Calculated properties

Formula & Space group & Case & Method & Remark & Result \\
\hline
MgRuO$_4$ & I4$_1$/a, no. 88 & - & DFT (r2SCAN) & - & cell volume per atom 11 Å3/atom \\
Fe$_{14}$AlSi & Cmmm, no. 65 & - & DFT (r2SCAN) & doubtful & cell volume per atom 12 Å3/atom \\
Pt$_5$PbP & P4/mmm, no. 123 & -2.4% (110) biaxial strain & PET-OMat-S (machine-learned potential) & - & strain energy 17.46 meV per atom; mean in-plane stress (negative in compression) -6.812 GPa \\
Sc4Ni6SiGe & P-3m1 & -0.8% uniaxial strain along [11-20] & DFT (r2SCAN) & - & density of states within about 0.4 eV of the Fermi energy 0.557 states/eV per atom; strain energy 0.685 meV per atom; σ (uniaxial, tension positive) -1.978 GPa \\